orthorhombic Au₃Ag₃Sn₂ (Amm2), under biaxial strain of -3.6% in the (001) plane, other dimensions fixed; LDA (remark: doubtful); density of states within about 0.2 eV of the Fermi level 0.225 states/eV per atom; energy relative to the unstrained cell 46.17 meV/atom
Sr4AuInN2 (Amm2); PBE; density of states within about 0.2 eV of the Fermi level 0.286 states/eV per atom
monoclinic NiCuAl₂ (Cm), keeping the AgCuAl₂ lattice; WC; density of states within about 0.2 eV of the Fermi level 0.344 states/eV per atom; mean Fermi velocity 6.596 10⁵ m/s
Sr2Pd2Mg (C2/c); LDA; density of states within about 0.2 eV of the Fermi level 0.423 states/eV per atom
tetragonal Sn₂PbSi (P4̄m2), keeping the Sn₂GeSi lattice; PBEsol; density of states within about 0.2 eV of the Fermi level 0.083 states/eV per atom
hexagonal Ni₂AsSb (P6̄m2), at 8 GPa; PBEsol; density of states within about 0.2 eV of the Fermi level 0.461 states/eV per atom; mean Fermi velocity 6.246 10⁵ m/s
tetragonal RhAl₂ (P4/mmm); PBE; density of states within about 0.2 eV of the Fermi level 0.423 states/eV per atom; mean Fermi velocity 7.182 10⁵ m/s
tetragonal TiNbRu₄Al₂ (P4/mmm); revTPSS; density of states within about 0.2 eV of the Fermi level 0.565 states/eV per atom
HfRuMoN3 (I4mm), at 4 GPa; PBEsol; density of states within about 0.2 eV of the Fermi level 0.774 states/eV per atom
rhombohedral CaLu₂ZrCu₄ (R3̄m); PBE; density of states within about 0.2 eV of the Fermi level 0.767 states/eV per atom
Y2GaPb2As (Amm2); LDA; density of states within about 0.2 eV of the Fermi level 0.434 states/eV per atom
orthorhombic In₂Sb₂PAs₃ (Pmm2), applied [010]–[001] shear of +3.38%; PBEsol (remark: doubtful); density of states within about 0.2 eV of the Fermi level 0.269 states/eV per atom